Simulation summary

We ran PBE on gray Se and found that its lattice parameter a is 4.530 Å and its unit-cell edge length c is 5.042 Å. When Se (P3221) is measured, a = 4.364, c = 4.959 Å (metallic, hexagonal A8, 298 K).